crystal & symmetry & case & functional & theoretical bandgap [eV] & measured \\
\hline
La$_2$Zr$_2$O$_7$ & Fd$\bar{3}$m, No. 227 & -2% isotropic strain within the (001) plane & PBEsol & 3.76 & - \\
Ag$_{12}$In$_3$Sn & P4/mmm, No. 123 & - & WC & 0.00 & - \\
Sc$_2$TaCo & Imm2, No. 44 & +1% isotropic strain within the (010) plane & HSE06 & 0.00 & - \\
Cs4KCuO2Se & P4/mmm & - & DD-r2SCANH & 3.15 & - \\
Pt$_5$NiPdSi$_2$ & I$\bar{4}$m2, No. 119 & - & AM05 & 0.00 & - \\
BaBi$_4$CaSr$_2$Zn$_2$ & Cm & ε$_{biax}$ = -1.5% in the (001) plane & HSE06 & 0.28 & - \\
BaCaSnBiO$_6$ & F$\bar{4}$3m, No. 216 & at the lattice parameters of BaSrSnBiO$_6$ & HSE06 & 0.00 & - \\
Ir$_3$Al & I4/mcm, No. 140 & at 15 GPa & LDA & 0.00 & - \\
HfO2 & Pmn21 & +2.25% shear strain between [100] and [010] & TASK & 5.16 & unstrained HfO2 (phase not stated): band gap = 5.65 eV (indirect) \\
SiF$_4$ & I$\bar{4}$3m, No. 217 & - & HSE06+D3 & 10.25 & - \\
YCuS$_2$ & R$\bar{3}$m, No. 166 & - & revTPSS & 1.88 & - \\
CoPt$_3$Fe$_4$ & C2/m, No. 12 & - & HSEsol & 0.00 & - \\